Within r2SCAN meta-GGA, Sc2HfZn3 in P4/mmm, tetragonal is found to have an E_f of -0.3 eV per atom.

Pu2Br4F in R-3m, rhombohedral was studied in r²SCAN+U, where its E_f equals -2.4 eV per atom.

Within r2SCAN meta-GGA, CaLaMgZn in P4mm is found to have an E_f of -0.2 eV per atom.

Zr4AlSn in I422, tetragonal was studied in r2SCAN meta-GGA, where its E_f equals -0.5 eV per atom.

Within r2SCAN meta-GGA, Ca2Au3Bi in Pmm2, orthorhombic is found to have an E_f of -0.7 eV per atom.

Within r²SCAN+U, BaGeMoO5 in C2/c is found to have an E_f of -2.4 eV per atom.

Within r2SCAN meta-GGA, Ti6Fe5Ge in Immm is found to have an E_f of -0.3 eV per atom.

Within r²SCAN+rVV10, C17H16Br2N2O2Zn in P-1 is found to have an E_f of -0.1 eV per atom.

BaLaMnS4 in Cmcm, orthorhombic was studied in r2SCAN meta-GGA, where its E_f equals -1.9 eV per atom.

Within r2SCAN meta-GGA, Hf2ZrIrCu2Al3 in Amm2, orthorhombic is found to have an E_f of -0.7 eV per atom.

Within r²SCAN+U+rVV10, TlAgFeCl5 in C2/c, monoclinic is found to have an E_f of -1.0 eV per atom.

TlBaPaS4 in I4mm, tetragonal was studied in r²SCAN+rVV10, where its E_f equals -1.7 eV per atom.